First-principles data

| formula | method | remark | result |
|---|---|---|---|
| one Ta atom on free-standing single-layer h-BN with a tetravacancy (one N and its three neighbours) where O replaces each of the 6 rim atoms | HSE06+rVV10 on r2SCAN+rVV10 geometries | not checked against measurements | barrier to pass through the sheet from where it lands 0.55 eV; barrier to pass through the sheet from its deepest site 0.62 eV |
| single Ti atom on freestanding graphene with a H-terminated four-atom hole (one C and its three neighbours), one H on each of 6 rim atoms | rev-vdW-DF2 on r2SCAN+rVV10 geometries | not checked against measurements; leaving the opening costs more | barrier to pass through the sheet from where it lands 0.19 eV; barrier to pass through the sheet from its deepest site 0.19 eV |
| Li adatom (single atom) on defect-free freestanding graphene | HSE06+rVV10 on r2SCAN+rVV10 geometries | not checked against measurements | barrier to pass through the sheet from where it lands 7.54 eV |
| one Zr atom on free-standing pristine monolayer 1H-MoS2 | rev-vdW-DF2 on r2SCAN+rVV10 geometries | not checked against measurements; a trap on the path costs more to leave | barrier to pass through the sheet from where it lands 2.68 eV |
| lone Ir atom on a substrate-free pristine InSe single layer | rev-vdW-DF2 on r2SCAN+rVV10 geometries | not checked against measurements; a trap on the path costs more to leave | barrier to pass through the sheet from where it lands 0.69 eV |
| one Al atom on free-standing pristine monolayer 1H-WSe2 | HSE06+rVV10 on r2SCAN+rVV10 geometries | not checked against measurements | barrier to pass through the sheet from where it lands 2.27 eV |
| Sr/1H-WS2 monolayer with one upper-face S monovacancy (one Sr atom, no substrate) | r2SCAN+rVV10 | not checked against measurements; assumes that the spin changes freely | barrier to pass through the sheet from where it lands (from above) 10.35 eV; barrier to pass through the sheet from where it lands (from below) 8.80 eV |
| Co adatom on a free-standing h-BN monolayer with a 21.8° 5-7 grain boundary with N-N bonds | RPBE on r2SCAN+rVV10 geometries | not checked against measurements; the highest hop lies on one face, not in the crossing | barrier to pass through the sheet from where it lands (from above) 1.06 eV; barrier to pass through the sheet from where it lands (from below) 2.50 eV |
| one Nb atom on free-standing graphene with a Stone-Wales defect | HSE06+rVV10 on r2SCAN+rVV10 geometries | not checked against measurements | barrier to pass through the sheet from where it lands 3.74 eV |
| single Sb atom on suspended graphene with a one-ring pore (six C atoms removed) and N substituted at its 6 rim sites | r2SCAN+rVV10 | not checked against measurements; the atom falls into the opening, which then holds it; leaving the opening costs more | barrier to pass through the sheet from where it lands 0.00 eV |
| single Co atom on suspended single-layer InSe with one V_Se in the top face | rev-vdW-DF2 on r2SCAN+rVV10 geometries | not checked against measurements; from below, a trap on the path costs more to leave | barrier to pass through the sheet from where it lands (from above) 0.73 eV; barrier to pass through the sheet from where it lands (from below) 0.23 eV |
| one W atom on a free-standing h-BN monolayer with a four-atom vacancy (one N atom plus its three nearest neighbors removed) | r2SCAN+rVV10 | not checked against measurements; leaving the opening costs more | barrier to pass through the sheet from where it lands 0.05 eV |
| one Ta atom on a free-standing pristine MoS2 monolayer with the trigonal prismatic 1H structure | HSE06+rVV10 on r2SCAN+rVV10 geometries | not checked against measurements; a trap on the path costs more to leave | barrier to pass through the sheet from where it lands 1.46 eV |
| single Na atom on free-standing graphene with an O-doped divacancy (4 rim C atoms replaced by O) | RPBE on r2SCAN+rVV10 geometries | not checked against measurements | barrier to pass through the sheet from where it lands 1.10 eV |
| single Zr atom on freestanding pristine hexagonal bilayer SiO2 | rev-vdW-DF2 on r2SCAN+rVV10 geometries | not checked against measurements; a trap on the path costs more to leave; assumes that the spin changes freely | barrier to pass through the sheet from where it lands 1.19 eV |
| single Sb atom on freestanding 1H-MoS2 monolayer with two adjacent S column vacancies (four S atoms missing) | rev-vdW-DF2 on r2SCAN+rVV10 geometries | not checked against measurements; leaving the opening costs more | barrier to pass through the sheet from where it lands 2.80 eV |